ZrW₂MoC₄ [C2/m]
functional: WC
near-Fermi-level density of states (DOS, window half-width ≈ 0.2 eV): 0.432 states/eV per atom

ScMnCl₅ [C2/c], spins up-up-down-down
functional: DFT-PBEsol
computed band gap: 2.31 eV

RhCo₃O [Pm-3m]
functional: PBEsol+DMFT
largest lasting magnetic moment of any d shell in the paramagnetic regime: 1.082 μ_B
largest instantaneous d-shell magnetic moment: 1.672 μ_B
quasiparticle mass renormalization: 3.382

La₂Y₄Li₅Ag [I4/mmm]
functional: SevenNet-l3i5 (machine-learned potential)
V/N: 26.7 Å³/atom